compound	system	functional	remark	min(a_pc, b_pc, c_pc) [Å]	middle pseudocubic lattice parameter [Å]	length of the longest pseudocubic cell edge [Å]
monoclinic HfO2, space group P21/c, with La on 6.25% and P on 6.25% of cation sites	stress-free, one quasi-random Hf28La2P2O64 cell	DFT (PBEsol)	not checked against measurements	5.167	5.168	5.358
calcium and tantalum co-doped ZrO2, antipolar orthorhombic phase (Pbca), at 6.25% and 12.5% of cation sites, respectively	stress-free, one quasi-random Zr26Ta4Ca2O64 cell	DFT-LDA	not checked against measurements	4.980	5.030	5.206
antipolar orthorhombic (Pbca) HfO2 with Sr on 6.25% of the cation sites and Nb on 12.5% of the cation sites	stress-free, one quasi-random Hf26Nb4Sr2O64 cell	DFT-LDA	not checked against measurements	4.965	5.019	5.193
barium-doped Hf0.5Zr0.5O2 in the polar Pca2_1 phase, Ba on 3.12% of cation sites with compensating V_O on 1.56% of O sites	clamped to the polar phase's (111) plane at -2% biaxial strain, in its own lowest orientation, one quasi-random Zr16Hf15BaO63 cell	DFT (PBEsol)	not checked against measurements	5.004	5.047	5.215
tetragonal (P42/nmc) ZrO2 with Sc on 6.25% of the cation sites and H on 3.12% of the anion sites	stress-free, one quasi-random Zr30Sc2O62H2 cell	HSE06 hybrid DFT	not checked against measurements	5.070	5.070	5.188
yttrium-doped HfO2 in the polar Pca2_1 phase, Y on 12.5% of cation sites with compensating V_O on 3.12% of O sites	clamped to the polar phase's (111) plane at 0% biaxial strain, in its own lowest orientation, one quasi-random Hf28Y4O62 cell	r2SCAN+rVV10	not checked against measurements	5.066	5.115	5.236
antipolar orthorhombic (Pbca) ZrO2 with N on 3.12% of the anion sites and compensating vacancies on 1.56% of the O sites	clamped to the polar phase's (111) plane at 0% biaxial strain, in its own lowest orientation, Zr32O61N2 cell	DFT-LDA	not checked against measurements	4.998	5.059	5.206
calcium-doped HfO2 in the polar Pca2_1 phase, Ca on 6.25% of cation sites with compensating V_O on 3.12% of O sites	clamped to the polar phase's (111) plane at -2% biaxial strain, in its own lowest orientation, one quasi-random Hf30Ca2O62 cell	DFT (PBEsol)	not checked against measurements	4.987	5.057	5.193
Cr-doped antipolar orthorhombic Pbca Hf0.5Zr0.5O2 with 12.5% Cr on the cation sites and 3.12% charge-compensating O vacancies on the O sites	stress-free, one quasi-random Hf14Zr14Cr4O62 cell	DFT (PBEsol)	not checked against measurements	5.001	5.024	5.180
nonpolar orthorhombic Pbcn polymorph of HfO2 at cation fractions of 6.25% La and 6.25% Ta	clamped to the polar phase's (001) plane at -2% biaxial strain, in its own lowest orientation, one quasi-random Hf28La2Ta2O64 cell	r2SCAN+rVV10	not checked against measurements	4.957	5.150	5.671
antipolar orthorhombic (Pbca) HfO2 with Sr on 3.12% of the cation sites, compensating vacancies on 1.56% of the O sites and uncompensated vacancies on 1.56% of the O sites	stress-free, one quasi-random Hf31SrO62 cell	DFT-LDA	not checked against measurements	4.954	5.026	5.188
antipolar orthorhombic (Pbca) HfO2 with La on 6.25% of the cation sites and compensating vacancies on 1.56% of the O sites	clamped to the polar phase's (111) plane at +1% biaxial strain, in its own lowest orientation, one quasi-random Hf30La2O63 cell	DFT (PBEsol)	not checked against measurements	5.045	5.103	5.268
P42/nmc tetragonal HfO2 containing 12.5% lanthanum and 6.25% molybdenum on the metal sites	stress-free, one quasi-random Hf26La4Mo2O64 cell	HSE06 hybrid DFT	not checked against measurements; the tetragonal cell is distorted, and is tetragonal only on average	5.143	5.145	5.334
polar Pca2₁ orthorhombic Hf0.5Zr0.5O2	clamped to the polar phase's (101) plane at +1% biaxial strain, in its own lowest orientation, one quasi-random Hf16Zr16O64 cell	DFT (PBEsol)	not checked against measurements	5.046	5.085	5.263
monoclinic Hf0.5Zr0.5O2, space group P21/c, with Al on 9.38% and V on 9.38% of cation sites	stress-free, one quasi-random Hf13Zr13Al3V3O64 cell	r2SCAN meta-GGA	not checked against measurements	5.073	5.089	5.359
La-doped antipolar orthorhombic Pbca HfO2 with 12.5% La on the cation sites and 3.12% charge-compensating O vacancies on the O sites	clamped to the polar phase's (001) plane at +2% biaxial strain, in its own lowest orientation, one quasi-random Hf28La4O62 cell	r2SCAN meta-GGA	not checked against measurements	5.011	5.209	5.395
antipolar orthorhombic ZrO2 (Pbca) with 6.25% of the cations replaced by Al and 3.12% of the anions by H	stress-free, one quasi-random Zr30Al2O62H2 cell	DFT (PBEsol)	not checked against measurements	5.004	5.035	5.215
monoclinic ZrO2, space group P21/c, with Sr on 6.25% and Ta on 12.5% of cation sites	stress-free, one quasi-random Zr26Ta4Sr2O64 cell	DFT (PBEsol)	not checked against measurements	5.145	5.221	5.292
tetragonal (P42/nmc) ZrO2 with Ba on 3.12% of the cation sites and W on 3.12% of the cation sites	stress-free, one quasi-random Zr30BaWO64 cell	DFT-LDA	not checked against measurements	5.054	5.074	5.141
scandium-doped HfO2 in the polar Pca2_1 phase, Sc on 12.5% of cation sites with compensating V_O on 3.12% of O sites	clamped to the polar phase's (111) plane at 0% biaxial strain, in its own lowest orientation, one quasi-random Hf28Sc4O62 cell	DFT (PBEsol)	not checked against measurements	5.033	5.063	5.194
scandium-doped Hf0.5Zr0.5O2 in the polar Pca2_1 phase, Sc on 12.5% of cation sites with compensating V_O on 3.12% of O sites	clamped to the polar phase's (001) plane at -2% biaxial strain, in its own lowest orientation, one quasi-random Hf14Zr14Sc4O62 cell	r2SCAN+rVV10	not checked against measurements	4.943	5.111	5.254
monoclinic (P21/c) ZrO2 with Ca on 6.25% of the cation sites and Nb on 12.5% of the cation sites	stress-free, one quasi-random Zr26Nb4Ca2O64 cell	DFT (PBEsol)	not checked against measurements	5.124	5.208	5.282
tetragonal Hf0.5Zr0.5O2 (P42/nmc) with cation sites 3.12% occupied by Sr and O sites 1.56% vacant for compensation and 3.12% vacant uncompensated	stress-free, one quasi-random Zr16Hf15SrO61 cell	DFT-LDA	not checked against measurements; the tetragonal cell is distorted, and is tetragonal only on average	5.045	5.045	5.082
P21/c monoclinic Hf0.5Zr0.5O2 with 3.12% Al and 3.12% Gd cation-site substitution and 1.56% compensating O-site vacancies	stress-free, one quasi-random Hf15Zr15AlGdO63 cell	DFT (PBEsol)	not checked against measurements	5.124	5.189	5.274